* Au₃PdSr₆ (P2₁/m): DFT (r2SCAN) shortest Pd–Au bond length 2.92 Å, nearest-neighbour spacing d(Au–Au) 2.95 Å, shortest Sr–Au bond length 3.12 Å, shortest Sr–Pd bond length 3.17 Å
* LiMnO₁₂P₄ (P1): r2SCAN+U shortest P–O bond length 1.46 Å, shortest Li–O bond length 1.82 Å, shortest Mn–O bond length 1.90 Å
* Au₂BaP (I4̄m2): r2SCAN+rVV10 incompressibility 76 GPa
* C12H12BiCl3N2 (P-1): r2SCAN+rVV10 elastic constant C45 0.7 GPa, elastic constant C46 0.5 GPa, elastic constant C56 -0.5 GPa
* CrN₄Zn₃ (Pmn2₁): DFT (r2SCAN) electron density-of-states effective mass 3.9 m_0, effective density of states at the conduction band edge at 300 K 1.9e+20 cm⁻³, gap to the next-higher conduction band 0.00 eV, hole mass 1.1 m_0, density of states effective mass of holes 1.1 m_0, Nv at 300 K 2.9e+19 cm⁻³
* Br₈Cs₆Ra (R3̄): hybrid DFT (HSE06) calculated smallest direct gap 5.30 eV, calculated electronic band gap Eg with SOC included 5.10 eV, calculated minimum direct band gap with spin-orbit coupling 5.13 eV
* C₃H₈ClNO₂ (P2₁/c): r2SCAN with spin–orbit coupling magnitude of the valence-band spin splitting 0.00 meV, valence-band spin-splitting coefficient α 0.00 eV Å, conduction-electron spin splitting 0.00 meV, conduction-band spin-splitting constant α 0.00 eV Å
* BiSnTi₄ (C2/m): DFT (r2SCAN) Bi atomic magnetic moment μ(Bi) -0.03 μ_B
* CoYZn₂ (Cmcm): DFT (r2SCAN) d ln M/d ln V 1.98, bulk modulus (K) 75.8 GPa
* CuMg₃Sn (Pmma): DFT (r2SCAN) Cu-3d N(EF) per eV per Cu atom 0.050, Sn-5s N(EF) per eV per Sn atom 0.067, Sn-5p N(EF) per eV per Sn atom 0.42
* Ag₅Al₂Au₅ (C2/m): DFT (r2SCAN) mean imaginary dielectric constant ε₂ due to interband transitions at wavelengths of 800 to 2500 nm 44
* Ag3IrBr2F6 (C2/m): DFT (r2SCAN) average Bader charge of Ag 0.69 e, average Bader charge of Ir 2.34 e, average Bader charge of Br -0.38 e, average Bader charge of F -0.61 e
* Ag₉NO₁₁Si₂ (P1): DFT (r2SCAN) incompressibility 78 GPa
* Ca₃Cu₂Ni₇ (R3̄m): DFT (r2SCAN) EFG Vzz (Cu) -4.86 ×10²¹ V/m², η of the EFG at Cu 0.00, magnitude of the Cu quadrupole coupling constant 25.8 MHz, highest zero-field quadrupole resonance frequency of the Cu nuclei 12.9 MHz
* B₄NiO₁₀Y₂ (P2₁/c): r2SCAN+U saturation magnetisation μ_0M_s 0.15 T
* Am₂O₁₆Zr₇ (R3̄): DFT (r2SCAN) average Bader charge of Am 1.67 e, average Bader charge of Zr 2.66 e, average Bader charge of O -1.37 e